[DFT (LDA)] polar o-HfO₂ (Pca2_1) with a cation sublattice that is 12.5% W and 6.25% vacant, the vacancies compensating the W, fully relaxed, one Hf₂₆W₄O₆₄ SQS, uniform switching through the tetragonal P4_2/nmc structure (remark: not checked against measurements; the tetragonal structure is distorted): ferroelectric switching barrier = 89.6 meV per formula unit, end-point energy difference of the switching path (final minus initial) at fixed dopant arrangement = 29.2 meV per formula unit, spontaneous polarization P_s (half the switched charge along c) = 56.2 μC cm⁻²